According to a collision-limit estimate on r2SCAN-D4//PBE0-D3(BJ), the gas-phase reaction Mo(O)Et4 → Mo(O)Et3 + Et (remark: not checked against measurements) has a log10 of the upper limit to the high-pressure-limit rate constant (s⁻¹) at 200 °C of 7.4, a log10 of the upper limit to the high-pressure-limit rate constant (s⁻¹) at 300 °C of 9.8 and a log10 of the upper limit to the high-pressure-limit rate constant (s⁻¹) at 400 °C of 11.4.

At the a collision-limit estimate on PBE0-D3(BJ) level, the gas-phase reaction SBr → S + Br (remark: not checked against measurements) shows a log10 of the upper limit to the high-pressure-limit rate constant (s⁻¹) at 200 °C of -13.1, a log10 of the upper limit to the high-pressure-limit rate constant (s⁻¹) at 300 °C of -8.2 and a log10 of the upper limit to the high-pressure-limit rate constant (s⁻¹) at 400 °C of -4.8.

According to a collision-limit estimate on ωB97M(2)//PBE0-D3(BJ), the gas-phase reaction InMe2(NH2) → InMe(NH2) + Me (remark: not checked against measurements) has a log10 of the upper limit to the high-pressure-limit rate constant (s⁻¹) at 200 °C of -11.6, a log10 of the upper limit to the high-pressure-limit rate constant (s⁻¹) at 300 °C of -6.3 and a log10 of the upper limit to the high-pressure-limit rate constant (s⁻¹) at 400 °C of -2.6.

According to a collision-limit estimate on ωB97M(2)//PBE0-D3(BJ), the gas-phase reaction ReCp(CO)3 → ReCp(CO)2 + CO (remark: not checked against measurements) has a log10 of the upper limit to the high-pressure-limit rate constant (s⁻¹) at 200 °C of -14.2, a log10 of the upper limit to the high-pressure-limit rate constant (s⁻¹) at 300 °C of -8.6 and a log10 of the upper limit to the high-pressure-limit rate constant (s⁻¹) at 400 °C of -4.7.

According to a collision-limit estimate on PBE0-D3(BJ), the gas-phase reaction FeCpI(CO)2 → FeCp(CO)2 + I (remark: not checked against measurements) has a log10 of the upper limit to the high-pressure-limit rate constant (s⁻¹) at 200 °C of -3.6, a log10 of the upper limit to the high-pressure-limit rate constant (s⁻¹) at 300 °C of 0.0 and a log10 of the upper limit to the high-pressure-limit rate constant (s⁻¹) at 400 °C of 2.6.

According to a collision-limit estimate on PBE0-D3(BJ), the gas-phase reaction BiCl2(NCO) → BiCl2 + NCO (remark: not checked against measurements) has a log10 of the upper limit to the high-pressure-limit rate constant (s⁻¹) at 200 °C of -13.2, a log10 of the upper limit to the high-pressure-limit rate constant (s⁻¹) at 300 °C of -7.7 and a log10 of the upper limit to the high-pressure-limit rate constant (s⁻¹) at 400 °C of -3.9.

At the a collision-limit estimate on r2SCAN-D4//PBE0-D3(BJ) level, the gas-phase reaction SiF4(NHMe2) → SiF4 + HNMe2 (remark: not checked against measurements) shows a log10 of the upper limit to the high-pressure-limit rate constant (s⁻¹) at 200 °C of 12.0.

At the a collision-limit estimate on ωB97M-V//PBE0-D3(BJ) level, the gas-phase reaction PtMe2(cod) → PtMe(cod) + Me (cod: 1,5-cyclooctadiene) (remark: not checked against measurements) shows a log10 of the upper limit to the high-pressure-limit rate constant (s⁻¹) at 200 °C of -13.7, a log10 of the upper limit to the high-pressure-limit rate constant (s⁻¹) at 300 °C of -7.9 and a log10 of the upper limit to the high-pressure-limit rate constant (s⁻¹) at 400 °C of -3.9.

According to a collision-limit estimate on ωB97M(2)//PBE0-D3(BJ), the gas-phase reaction AsH2(NiPr2) → AsH2 + NiPr2 (remark: not checked against measurements) has a log10 of the upper limit to the high-pressure-limit rate constant (s⁻¹) at 200 °C of -5.3, a log10 of the upper limit to the high-pressure-limit rate constant (s⁻¹) at 300 °C of -1.1 and a log10 of the upper limit to the high-pressure-limit rate constant (s⁻¹) at 400 °C of 1.8.

According to a collision-limit estimate on ωB97M(2)//PBE0-D3(BJ), the gas-phase reaction Bi(CF3)3 → Bi(CF3)2 + CF3 (remark: not checked against measurements) has a log10 of the upper limit to the high-pressure-limit rate constant (s⁻¹) at 200 °C of -2.4, a log10 of the upper limit to the high-pressure-limit rate constant (s⁻¹) at 300 °C of 1.4 and a log10 of the upper limit to the high-pressure-limit rate constant (s⁻¹) at 400 °C of 4.1.

According to a collision-limit estimate on ωB97M(2)//PBE0-D3(BJ), the gas-phase reaction [Lu(NEtMe)3]2 → 2 Lu(NEtMe)3 (remark: not checked against measurements) has a log10 of the upper limit to the high-pressure-limit rate constant (s⁻¹) at 200 °C of -8.9, a log10 of the upper limit to the high-pressure-limit rate constant (s⁻¹) at 300 °C of -3.8 and a log10 of the upper limit to the high-pressure-limit rate constant (s⁻¹) at 400 °C of -0.3.

At the a collision-limit estimate on ωB97M-V//PBE0-D3(BJ) level, the gas-phase reaction SiH3Cl → SiH3 + Cl (remark: not checked against measurements) shows a log10 of the upper limit to the high-pressure-limit rate constant (s⁻¹) at 200 °C of -34.0, a log10 of the upper limit to the high-pressure-limit rate constant (s⁻¹) at 300 °C of -25.1 and a log10 of the upper limit to the high-pressure-limit rate constant (s⁻¹) at 400 °C of -18.9.

At the a collision-limit estimate on CCSD(T)//PBE0-D3(BJ) level, the gas-phase reaction SiF3(NH2) → SiF3 + NH2 (remark: not checked against measurements) shows a log10 of the upper limit to the high-pressure-limit rate constant (s⁻¹) at 200 °C of -36.9, a log10 of the upper limit to the high-pressure-limit rate constant (s⁻¹) at 300 °C of -27.4 and a log10 of the upper limit to the high-pressure-limit rate constant (s⁻¹) at 400 °C of -20.7.

According to a collision-limit estimate on ωB97M-V//PBE0-D3(BJ), the gas-phase reaction RhCp(CO)2 → RhCp(CO) + CO (remark: not checked against measurements; a ground state's spin is unsure) has a log10 of the upper limit to the high-pressure-limit rate constant (s⁻¹) at 200 °C of -5.1, a log10 of the upper limit to the high-pressure-limit rate constant (s⁻¹) at 300 °C of -1.1 and a log10 of the upper limit to the high-pressure-limit rate constant (s⁻¹) at 400 °C of 1.8.

According to a collision-limit estimate on PBE0-D3(BJ), the gas-phase reaction GaCl2I → GaClI + Cl (remark: not checked against measurements) has a log10 of the upper limit to the high-pressure-limit rate constant (s⁻¹) at 200 °C of -25.4, a log10 of the upper limit to the high-pressure-limit rate constant (s⁻¹) at 300 °C of -18.0 and a log10 of the upper limit to the high-pressure-limit rate constant (s⁻¹) at 400 °C of -12.8.

According to a collision-limit estimate on ωB97M(2)//PBE0-D3(BJ), the gas-phase reaction SnMe3(OEt) → SnMe2(OEt) + Me (remark: not checked against measurements) has a log10 of the upper limit to the high-pressure-limit rate constant (s⁻¹) at 200 °C of -14.0, a log10 of the upper limit to the high-pressure-limit rate constant (s⁻¹) at 300 °C of -8.4 and a log10 of the upper limit to the high-pressure-limit rate constant (s⁻¹) at 400 °C of -4.4.

At the a collision-limit estimate on r2SCAN-D4//PBE0-D3(BJ) level, the gas-phase reaction AlMe2(CH2Ph) → AlMe2 + CH2Ph (remark: not checked against measurements) shows a log10 of the upper limit to the high-pressure-limit rate constant (s⁻¹) at 200 °C of -10.7, a log10 of the upper limit to the high-pressure-limit rate constant (s⁻¹) at 300 °C of -5.5 and a log10 of the upper limit to the high-pressure-limit rate constant (s⁻¹) at 400 °C of -1.8.

According to a collision-limit estimate on ωB97M(2)//PBE0-D3(BJ), the gas-phase reaction YBr3 → YBr2 + Br (remark: not checked against measurements) has a log10 of the upper limit to the high-pressure-limit rate constant (s⁻¹) at 200 °C of -32.1, a log10 of the upper limit to the high-pressure-limit rate constant (s⁻¹) at 300 °C of -23.5 and a log10 of the upper limit to the high-pressure-limit rate constant (s⁻¹) at 400 °C of -17.5.

According to a collision-limit estimate on PBE0-D3(BJ), the gas-phase reaction GeF4 → GeF3 + F (remark: not checked against measurements) has a log10 of the upper limit to the high-pressure-limit rate constant (s⁻¹) at 200 °C of -36.9, a log10 of the upper limit to the high-pressure-limit rate constant (s⁻¹) at 300 °C of -27.3 and a log10 of the upper limit to the high-pressure-limit rate constant (s⁻¹) at 400 °C of -20.6.

According to a collision-limit estimate on r2SCAN-D4//PBE0-D3(BJ), the gas-phase reaction ZnCl(OtBu) → Zn(OtBu) + Cl (remark: not checked against measurements) has a log10 of the upper limit to the high-pressure-limit rate constant (s⁻¹) at 200 °C of -31.0, a log10 of the upper limit to the high-pressure-limit rate constant (s⁻¹) at 300 °C of -22.7 and a log10 of the upper limit to the high-pressure-limit rate constant (s⁻¹) at 400 °C of -16.8.

According to a collision-limit estimate on CCSD(T)//PBE0-D3(BJ), the gas-phase reaction LiI → Li + I (remark: not checked against measurements) has a log10 of the upper limit to the high-pressure-limit rate constant (s⁻¹) at 200 °C of -22.5, a log10 of the upper limit to the high-pressure-limit rate constant (s⁻¹) at 300 °C of -16.0 and a log10 of the upper limit to the high-pressure-limit rate constant (s⁻¹) at 400 °C of -11.5.

According to a collision-limit estimate on ωB97M-V//PBE0-D3(BJ), the gas-phase reaction AlEtCl2 → AlEtCl + Cl (remark: not checked against measurements) has a log10 of the upper limit to the high-pressure-limit rate constant (s⁻¹) at 200 °C of -38.1, a log10 of the upper limit to the high-pressure-limit rate constant (s⁻¹) at 300 °C of -28.4 and a log10 of the upper limit to the high-pressure-limit rate constant (s⁻¹) at 400 °C of -21.7.

According to a collision-limit estimate on ωB97M-V//PBE0-D3(BJ), the gas-phase reaction NbF4(NH2) → NbF4 + NH2 (remark: not checked against measurements) has a log10 of the upper limit to the high-pressure-limit rate constant (s⁻¹) at 200 °C of -18.8, a log10 of the upper limit to the high-pressure-limit rate constant (s⁻¹) at 300 °C of -12.3 and a log10 of the upper limit to the high-pressure-limit rate constant (s⁻¹) at 400 °C of -7.7.

According to a collision-limit estimate on ωB97M(2)//PBE0-D3(BJ), the gas-phase reaction [Zn(NMe2)2]2 → 2 Zn(NMe2)2 (remark: not checked against measurements) has a log10 of the upper limit to the high-pressure-limit rate constant (s⁻¹) at 200 °C of 1.7, a log10 of the upper limit to the high-pressure-limit rate constant (s⁻¹) at 300 °C of 4.7 and a log10 of the upper limit to the high-pressure-limit rate constant (s⁻¹) at 400 °C of 6.8.